Calculated properties

K2Hg3Ge2Se8 (Aea2) by HSE -> calculated least direct gap 2.12 eV, calculated band gap with spin-orbit coupling 1.64 eV